Simulation summary

crystal & symmetry & system & theory & remark & result & lab value \\
\hline
Y₂Sc₂AlIn₃N₈ & P2, monoclinic & +1.5% strain along [001], no Poisson relaxation & PBE & - & mean distance to the nearest neighbour 2.237 Å; shortest distance from Sc to its first shell of neighbours 2.209 Å; longest distance from Sc to its first shell of neighbours 2.356 Å & - \\
Bi2FeAlO6 & R3 & +2.4% biaxial strain in the (11-20) plane, other dimensions held & PBE & doubtful & hole mass (harmonic mean over directions) 2.948 m_e & - \\
CdZn₃O₄ & P4̄3m, cubic & - & PBEsol & - & volume 13 Å³/atom & - \\
SnGeSi₄O₁₂ & C2, monoclinic & biaxially strained by -0.8% in the (001) plane & RPBE & - & mean electron effective mass 0.80 m_e & - \\
In3Ga2AlN6 & Cm & - & HSEsol & - & theoretical smallest direct gap 1.577 eV & - \\
Sn4GeS3Te2 & R3m & - & r2SCAN & - & formation energy -0.3 eV/atom & - \\
Ta5TiC6 & C2/m & +1.5% biaxial strain in the (001) plane & r2SCAN & - & volume 11 Å³/atom & - \\
InAsSTe₂ & - & freestanding sheet & PBE & - & formation energy -0.1 eV/atom & - \\
LaAsO₄ & I4₁/amd, tetragonal & - & PBE+D3(BJ) & - & volume 15 Å³/atom & - \\
Cs₆CdZnBr₁₀ & I4̄2m, tetragonal & +3% (001) biaxial strain, out-of-plane dimension fixed & PBE & - & mean distance to the nearest neighbour 3.072 Å; shortest distance from Br to its first shell of neighbours 2.447 Å; longest distance from Br to its first shell of neighbours 4.670 Å & - \\
SnS₂ & Fd3̄m, cubic & - & PBE & doubtful & static dielectric constant 14 & SnS2 (P-3m1): static permittivity 6.2 (along c, infrared reflectivity) \\
TaTe2 & - & sheet & revPBE & - & lowest optical phonon at the zone centre (negative if imaginary) 103.5 cm⁻¹ & - \\